Computed values

Crystal	System	Method	Remark	Result
a-InGaZnO (In:Ga:Zn = 2:3:1)	O atom (of a hydroxyl; neighbours In at 2.23 Å (which has 4 O), In at 2.28 Å (6 O), In at 2.40 Å (6 O); H at 0.978 Å; 0.98 Å from the defect) at an O vacancy holding two H (charge +2; as one H on metal and a hydroxyl; the missing O was bonded to 2 In and 1 Ga; nearest metals Ga at 1.8 Å, In at 2.1 Å, In at 2.5 Å, Ga at 2.9 Å and Zn at 3.1 Å)	r²SCAN	such values missed their lab check; a learned potential made the glass	oxygen-17 quadrupolar coupling C_Q -4.87 MHz; quadrupolar asymmetry 0.44
a-InGaZnO (In:Ga:Zn = 1:3:6)	O atom (neighbours Zn at 1.88 Å (which has 4 O), Zn at 1.89 Å (4 O), Zn at 1.92 Å (3 O), Zn at 2.37 Å (4 O); 2.66 Å from the defect) at interstitial H (charge -1; as H on metal; nearest metals Zn at 1.7 Å, Zn at 1.7 Å, Zn at 3.1 Å, Zn at 3.1 Å and Zn at 3.3 Å)	r²SCAN	such values missed their lab check; a learned potential made the glass; usually not the lowest form at this charge	oxygen-17 quadrupolar coupling C_Q 2.26 MHz; quadrupolar asymmetry 0.33
a-In-Ga-O (cation ratio In:Ga = 1:1)	O atom (bonded to 2 In and 1 Ga; 3.42 Å from the defect) at an O vacancy (charge 0; the missing O was bonded to 3 In and 1 Ga; nearest metals In at 1.6 Å, In at 2.0 Å, Ga at 2.4 Å, In at 2.4 Å and In at 3.7 Å)	LAK on r²SCAN geometries	such values missed their lab check; a learned potential made the glass	oxygen-17 quadrupolar coupling C_Q 2.48 MHz
a-In-Ga-O (cation ratio In:Ga = 2:1)	O atom (bonded to 3 In and 1 Ga; 3.51 Å from the defect) at an O vacancy with one H 4.4 Å away (charge +1; as H on metal; the missing O was bonded to 1 In and 2 Ga; the metals nearest to the vacant site are Ga at 2.1 Å, Ga at 2.5 Å, In at 2.7 Å, In at 3.1 Å and Ga at 3.2 Å)	HSE06 on r²SCAN geometries	such values missed their lab check; a learned potential made the glass	oxygen-17 quadrupolar coupling C_Q 3.40 MHz
a-InGaZnO (In:Ga:Zn = 1:2:1)	O atom (bonded to 2 In and 1 Ga at 1.86 to 2.19 Å), defect-free, quenched sample 8	HSE06 on r²SCAN geometries	such values missed their lab check; a learned potential made the glass; the sign means little, as η is near 1	oxygen-17 quadrupolar coupling C_Q -4.73 MHz
a-InGaZnO (In:Ga:Zn = 1:3:2)	O atom (bonded to 1 In and 2 Ga; 3.80 Å from the defect) at interstitial H (charge +1; as a hydroxyl; nearest metals Zn at 2.3 Å, Ga at 2.3 Å, Zn at 2.8 Å, Ga at 2.9 Å and Ga at 3.0 Å)	r²SCAN	such values missed their lab check; a learned potential made the glass; includes a lasting rearrangement of the glass	oxygen-17 quadrupolar coupling C_Q 5.17 MHz; quadrupolar asymmetry 0.01
a-InGaZnO (In:Ga:Zn = 1:4:1)	O atom (bonded to 1 In and 2 Ga; 3.80 Å from the defect) at an O vacancy (charge 0; the missing O was bonded to 1 In and 2 Ga; nearest metals Ga at 1.3 Å, In at 1.9 Å, Ga at 2.0 Å, Zn at 3.3 Å and Ga at 3.4 Å)	r²SCAN	such values missed their lab check; a learned potential made the glass	oxygen-17 quadrupolar coupling C_Q 6.21 MHz; quadrupolar asymmetry 0.51
a-In-Ga-O (cation ratio In:Ga = 1:5)	O atom (bonded to 2 In and 1 Ga; 3.36 Å from the defect) at an O vacancy holding one H (charge +1; as H on metal; the missing O was bonded to 1 In and 2 Ga; nearest metals Ga at 1.7 Å, Ga at 1.8 Å, In at 2.6 Å, Ga at 3.3 Å and In at 3.7 Å)	HSE06 on r²SCAN geometries	such values missed their lab check; a learned potential made the glass	oxygen-17 quadrupolar coupling C_Q 5.58 MHz
amorphous Ga-Zn oxide (Ga:Zn = 2:1)	O atom (bonded to 2 Ga and 1 Zn; 3.94 Å from the defect) at interstitial H (charge -1; as H on metal; nearest metals Ga at 1.6 Å, Ga at 3.3 Å, Ga at 3.4 Å, Ga at 3.5 Å and Ga at 3.5 Å)	LAK on r²SCAN geometries	such values missed their lab check; a learned potential made the glass; usually not the lowest form at this charge	oxygen-17 quadrupolar coupling C_Q 5.35 MHz
amorphous Ga-Zn oxide (Ga:Zn = 1:1)	O atom (bonded to 2 Ga and 1 Zn; 3.10 Å from the defect) at an O vacancy (charge 0; the missing O was bonded to 2 Ga and 1 Zn; nearest metals Ga at 1.7 Å, Zn at 1.9 Å, Ga at 2.9 Å, Ga at 3.0 Å and Ga at 3.6 Å)	LAK on r²SCAN geometries	such values missed their lab check; a learned potential made the glass; includes a lasting rearrangement of the glass	oxygen-17 quadrupolar coupling C_Q 5.27 MHz
a-InGaZnO (In:Ga:Zn = 5:1:6)	O atom (bonded to 1 In, 1 Ga and 2 Zn; 3.38 Å from the defect) at an O vacancy (charge +2; the missing O was bonded to 4 Zn; nearest metals Zn at 2.0 Å, Zn at 2.1 Å, Zn at 2.1 Å, Zn at 2.3 Å and Ga at 3.3 Å)	LAK on r²SCAN geometries	such values missed their lab check; a learned potential made the glass; the sign means little, as η is near 1	oxygen-17 quadrupolar coupling C_Q 1.36 MHz
a-InGaZnO (In:Ga:Zn = 2:1:3)	O atom (bonded to 2 In and 2 Zn; 2.57 Å from the defect) at an O vacancy holding one H (charge +1; as H on metal; the missing O was bonded to 3 In and 1 Zn; nearest metals In at 2.0 Å, Zn at 2.3 Å, In at 2.4 Å, In at 2.5 Å and Zn at 2.8 Å)	r²SCAN	such values missed their lab check; a learned potential made the glass; the sign means little, as η is near 1	oxygen-17 quadrupolar coupling C_Q -1.88 MHz; quadrupolar asymmetry 0.98
amorphous In-Zn oxide (In:Zn = 2:1)	O atom (bonded to 4 In; 2.39 Å from the defect) at an O vacancy holding two H (charge +2; as one H on metal and a hydroxyl; the missing O was bonded to 4 In; nearest metals In at 1.9 Å, In at 2.0 Å, In at 2.4 Å, In at 2.6 Å and In at 3.3 Å)	r²SCAN	such values missed their lab check; a learned potential made the glass; includes a lasting rearrangement of the glass	oxygen-17 quadrupolar coupling C_Q 2.03 MHz; quadrupolar asymmetry 0.08
a-InGaZnO (In:Ga:Zn = 3:2:1)	O atom (bonded to 2 In and 2 Zn; 3.62 Å from the defect) at interstitial H (charge +1; as a hydroxyl; nearest metals In at 2.4 Å, In at 2.6 Å, Ga at 3.0 Å, In at 3.1 Å and In at 3.3 Å)	r²SCAN	such values missed their lab check; a learned potential made the glass; the sign means little, as η is near 1	oxygen-17 quadrupolar coupling C_Q 1.49 MHz; quadrupolar asymmetry 1
amorphous In-Ga-Zn oxide (In:Ga:Zn = 3:1:1)	O atom (bonded to 4 In; 3.39 Å from the defect) at interstitial H (charge -1; as H on metal; nearest metals In at 1.8 Å, In at 1.9 Å, In at 3.1 Å, In at 3.3 Å and Ga at 3.4 Å)	r²SCAN	such values missed their lab check; a learned potential made the glass; usually not the lowest form at this charge	oxygen-17 quadrupolar coupling C_Q 2.00 MHz; quadrupolar asymmetry 0.82
a-In-Ga-O (cation ratio In:Ga = 3:1)	O atom (bonded to 2 In and 1 Ga; 3.68 Å from the defect) at an O vacancy (charge +2; the missing O was bonded to 2 In and 1 Ga; nearest metals Ga at 2.0 Å, In at 2.5 Å, In at 3.0 Å, In at 3.2 Å and Ga at 3.4 Å)	HSE06 on r²SCAN geometries	such values missed their lab check; a learned potential made the glass; includes a lasting rearrangement of the glass	oxygen-17 quadrupolar coupling C_Q 5.70 MHz
low-density a-InGaZnO4 (ρ = 5.24 g/cm³)	O atom (bonded to 3 In; 3.52 Å from the defect) at an O vacancy with one H 4.2 Å away (charge -1; as H on metal; the missing O was bonded to 2 In and 1 Zn; the metals nearest to the vacant site are In at 1.6 Å, In at 1.8 Å, Zn at 2.2 Å, Zn at 2.6 Å and In at 3.4 Å)	r²SCAN	such values missed their lab check; a learned potential made the glass; metals trap two of the electrons, and in HSE06 such forms are almost never as stable as charge +1; the sign means little, as η is near 1	oxygen-17 quadrupolar coupling C_Q 1.96 MHz; quadrupolar asymmetry 0.91
amorphous Ga2O3	O atom (bonded to 3 Ga; 3.98 Å from the defect) at an O vacancy (charge +2; the missing O was bonded to 3 Ga; nearest metals Ga at 2.3 Å, Ga at 2.3 Å, Ga at 2.5 Å, Ga at 3.1 Å and Ga at 3.1 Å)	r²SCAN	such values missed their lab check; a learned potential made the glass	oxygen-17 quadrupolar coupling C_Q 4.26 MHz; quadrupolar asymmetry 0.68
amorphous In-Zn oxide (In:Zn = 5:1)	O atom (bonded to 4 In at 2.15 to 2.20 Å), defect-free, quenched sample 7	HSE06 on r²SCAN geometries	such values missed their lab check; a learned potential made the glass; the sign means little, as η is near 1	oxygen-17 quadrupolar coupling C_Q 2.05 MHz
a-Ga-Zn-O (cation ratio Ga:Zn = 1:5)	O atom (bonded to 4 Zn; 3.47 Å from the defect) at interstitial H (charge +1; as a hydroxyl; nearest metals Zn at 2.3 Å, Zn at 2.3 Å, Zn at 2.4 Å, Zn at 2.6 Å and Zn at 2.9 Å)	HSE06 on r²SCAN geometries	such values missed their lab check; a learned potential made the glass	oxygen-17 quadrupolar coupling C_Q -2.66 MHz
a-In-Ga-O (cation ratio In:Ga = 1:2)	O atom (bonded to 3 In and 1 Ga; 2.96 Å from the defect) at interstitial H (charge -1; as a hydroxyl; nearest metals Ga at 2.5 Å, Ga at 2.5 Å, Ga at 2.5 Å, Ga at 2.6 Å and In at 2.8 Å)	LAK on r²SCAN geometries	such values missed their lab check; a learned potential made the glass; metals trap two of the electrons, and in HSE06 such forms are almost never as stable as charge +1; includes a lasting rearrangement of the glass	oxygen-17 quadrupolar coupling C_Q -3.92 MHz
a-InGaZnO (In:Ga:Zn = 4:1:1)	O atom (bonded to 2 In, 1 Ga and 1 Zn at 1.94 to 2.30 Å), defect-free, quenched sample 7	HSE06 on r²SCAN geometries	such values missed their lab check; a learned potential made the glass	oxygen-17 quadrupolar coupling C_Q 3.15 MHz
a-In-Zn-O (cation ratio In:Zn = 1:3)	O atom (of a hydroxyl; neighbours Zn at 1.97 Å (which has 5 O), Zn at 2.00 Å (4 O), Zn at 2.02 Å (4 O); H at 1.000 Å; 1.0 Å from the defect) at interstitial H (charge -1; as a hydroxyl; nearest metals Zn at 2.2 Å, Zn at 2.4 Å, Zn at 2.5 Å, Zn at 2.5 Å and Zn at 2.6 Å)	LAK on r²SCAN geometries	such values missed their lab check; a learned potential made the glass; it may ionize in a larger cell; metals trap two of the electrons, and in HSE06 such forms are almost never as stable as charge +1	oxygen-17 quadrupolar coupling C_Q -4.51 MHz; quadrupolar asymmetry 0.10
a-Ga-Zn-O (cation ratio Ga:Zn = 5:1)	O atom (of a hydroxyl; neighbours Ga at 1.83 Å (which has 4 O), Ga at 2.06 Å (5 O); H at 0.973 Å; 0.97 Å from the defect) at interstitial H (charge +1; as a hydroxyl; nearest metals Ga at 2.4 Å, Zn at 2.6 Å, Ga at 2.6 Å, Zn at 3.1 Å and Ga at 3.1 Å)	HSE06 on r²SCAN geometries	such values missed their lab check; a learned potential made the glass; includes a lasting rearrangement of the glass; the sign means little, as η is near 1	oxygen-17 quadrupolar coupling C_Q 6.93 MHz; quadrupolar asymmetry 0.92
a-InGaZnO (In:Ga:Zn = 2:1:2)	O atom (bonded to 3 In at 2.10 to 2.18 Å), defect-free, quenched sample 5	r²SCAN	such values missed their lab check; a learned potential made the glass	oxygen-17 quadrupolar coupling C_Q 3.98 MHz; quadrupolar asymmetry 0.58